Al4CoCdO8 [F-43m] / MACE-MPA-0 (machine-learned potential) / volume per atom 10.3 A^3/atom